Computed values

* Al1 Mg1(001) surface in Fd-3m, cubic, 4.2 Å thick: DFT-LDA work function 3.8 eV
* Ni1 Ru1 Si2 in P2$_1$, monoclinic: DFT (PBEsol) modulus of rigidity (Hill average) 104.8 GPa, Young's modulus (Voigt–Reuss–Hill average) 273.4 GPa, ν$_H$ 0.304, longitudinal wave velocity of the polycrystalline aggregate 7.047 km s⁻¹, aggregate shear-wave velocity V$_S$ 3.740 km s⁻¹, Debye characteristic temperature from elastic data 544.1 K